First-principles data

GaP, phosphorus-site nitrogen neighboring a vacant phosphorus site, charge 0, spin 1/2, about C1 symmetry, nucleus: P with 4 Ga at 2.34 to 2.44 Å, 2.44 Å from the atom with the most spin by PBEsol on HSE06 geometries (remark: this charge is never the stable one; the isotropic part lacks core polarization; in a test radical the isotropic part was over 25% off the all-electron value) -> A<sub>iso</sub>(³¹P) 146 MHz, ³¹P anisotropic hyperfine coupling constant b (A∥ = a + 2b) 18.6 MHz
zinc-blende InP [F-43m], Fe on In's site, charge -1, spin 2, about D2d symmetry, nucleus: P with 1 Fe at 2.43 Å and 3 In at 2.54 to 2.55 Å, 2.43 Å from the atom with the most spin, mean of 4 alike by hybrid DFT (HSE06) (remark: the isotropic part lacks core polarization) -> A<sub>iso</sub>(³¹P) 23.4 MHz, ³¹P anisotropic hyperfine coupling constant b (A∥ = a + 2b) 1.09 MHz